DFT results

formula	space group	case	functional	remark	sum of F atomic spin populations [electrons]	sum of Ga atomic spin populations [electrons]	sum of In atomic spin populations [electrons]	sum of O atomic spin populations [electrons]	sum of Zn atomic spin populations [electrons]
IGZO	P2/m	fluorine-for-oxygen substitution complexed with a fluorine interstitial, Ga and Zn ordered in rows, charge +2, spin 1, on the O site with 2 Ga and 2 Zn at a mean 1.99 Å, about C1 symmetry	PBEsol on HSE06 geometries	the defect's images may have set the spin's place	0.02	-0.01	0.00	1.86	0.13